Simulation summary

Compound & Space group & System & Theory & Remark & Result \\
\hline
hexagonal ZrPtAl & P-62m & r2SCAN structure & r²SCAN + Boltzmann transport with a constant relaxation time & this method missed its lab check on Hall coefficients for a constant mean free path; so anisotropic that a polycrystal's value can lie far from the mean & weak-field ordinary Hall coefficient at 295 K with the magnetic field along the a axis 5.46 ×10⁻¹⁰ m³/C; ordinary Hall coefficient R_0 in the low-field limit (T = 295 K, H ∥ c, negative for electrons) 14.6 ×10⁻¹⁰ m³/C; ordinary ⟨R_H⟩ (295 K, B → 0, orientation average) 8.51 ×10⁻¹⁰ m³/C \\
orthorhombic Ca₃Ga₅ & Cmcm & r2SCAN structure, axes a < b < c & HSE06 + Boltzmann transport with a constant mean free path & the same calculation in r2SCAN missed its lab check; so anisotropic that a polycrystal's value can lie far from the mean & weak-field ordinary Hall coefficient at 295 K with the magnetic field along the a axis -1.62 ×10⁻¹⁰ m³/C; ordinary R_H (B ∥ b, B → 0, 295 K) 8.08 ×10⁻¹⁰ m³/C; ordinary Hall coefficient R_0 in the low-field limit (T = 295 K, H ∥ c, negative for electrons) 7.85 ×10⁻¹⁰ m³/C; ordinary ⟨R_H⟩ (295 K, B → 0, orientation average) 4.77 ×10⁻¹⁰ m³/C \\
rhombohedral NbBe₃ & R-3m & r2SCAN structure & LAK + Boltzmann transport with a constant mean free path & the same calculation in r2SCAN missed its lab check & weak-field ordinary Hall coefficient at 295 K with the magnetic field along the a axis -3.35 ×10⁻¹⁰ m³/C; ordinary Hall coefficient R_0 in the low-field limit (T = 295 K, H ∥ c, negative for electrons) -3.51 ×10⁻¹⁰ m³/C; ordinary ⟨R_H⟩ (295 K, B → 0, orientation average) -3.41 ×10⁻¹⁰ m³/C \\
orthorhombic MgOs₃B₄ & Cmcm & r2SCAN structure, axes a < c < b & r²SCAN + Boltzmann transport with a constant relaxation time & this method missed its lab check on Hall coefficients for a constant mean free path; so anisotropic that a polycrystal's value can lie far from the mean & weak-field ordinary Hall coefficient at 295 K with the magnetic field along the a axis -3.23 ×10⁻¹⁰ m³/C; ordinary R_H (B ∥ b, B → 0, 295 K) 1.89 ×10⁻¹⁰ m³/C; ordinary Hall coefficient R_0 in the low-field limit (T = 295 K, H ∥ c, negative for electrons) -3.22 ×10⁻¹⁰ m³/C; ordinary ⟨R_H⟩ (295 K, B → 0, orientation average) -1.52 ×10⁻¹⁰ m³/C \\